Within HSE06 hybrid DFT, Mg₂NbO₂F₃ [Pmn2₁] is found to have a computed bandgap of 2.42 eV.
Within r2SCAN+rVV10, SrCu₂Ge₂(104) surface [I4/mmm] is found to have an E_surf of 1.15 J m-2.